Calculations on the point defect La_Si in Si40N40O20 glass (at.%) (mean over sites) with HSE06 (remark: this method missed its lab check in oxides; a learned potential made the glass; only 2 of 6 sites gave a value) yield a vertical transition level (-1 → 0) relative to the valence band maximum of 0.21 eV and a vertical transition level (-1 → 0), depth below the conduction band minimum of 4.67 eV.
With HSE06, we obtain for the point defect B_i in Zr18.18Al18.18O63.64 glass (at.%) (mean over sites) (remark: this method failed its lab check; a learned potential made the glass; only 2 of 6 sites gave a value) a defect U_eff, charge state +2 of -0.62 eV.
Calculations on (Al2O3)0.429(MgO)0.471(SiO2)0.1 glass with r²SCAN+rVV10 (remark: a learned potential made the glass) yield a dens. of 3.05 g/cm3.
With r²SCAN, we obtain for amorphous Fe62P17Co14Ni7 (remark: a learned potential made the glass; some cells are partly ordered) a dens. of 7.43 g/cm3.